Simulation summary

r2SCAN with a full core hole predicts that an O atom (neighbours Ga at 1.84 Å (which has 4 O), Ga at 1.85 Å (4 O), Ga at 2.15 Å (5 O)) in amorphous Ga-Zn oxide (Ga:Zn = 5:1) (defect-free, quenched sample 1, 1 eV broadening, energy scale calibrated to ZnO's measured peak) (remark: not checked against measurements; a learned potential made the glass) has an O K-edge absorption cross section at the 1st of 3 peaks of 1.21 Mb, an absolute height of the 2nd of 3 peaks in the oxygen K-edge absorption spectrum of 0.98 Mb and an O K-edge XANES peak cross-section (peak 3 of 3) of 0.70 Mb.
DD-PBE0 + transition-state theory with r2SCAN prefactors predicts that interstitial H in non-crystalline Ga-Zn oxide of metal ratio Ga:Zn = 1:2 (remark: a learned potential made the glass; the activation energy is too high, to judge by measurements) has a standard deviation over samples of E_a for defect diffusion, charge state +1, T from 100 to 400 °C of 0.15 eV.